DFT results

According to DFT (r2SCAN), CaIrGe₂ [Cmcm] has a modulus of the germanium nuclear quadrupole coupling e²Qq/h of 45.4 MHz and a frequency of the uppermost Ge NQR line of 7.44 MHz.
According to r2SCAN+rVV10, Cs6Po2Se [Immm] has a heat of formation of -1.2 eV/atom.